Calculated properties

B1WC run on CuAgHgSiTe4 (I-4) (remark: doubtful: it includes the strain energy of another functional's geometry) finished: energy of mixing from Cu2HgSiTe4 and Ag2HgSiTe4 in the I-42m structure = 0.769 meV/atom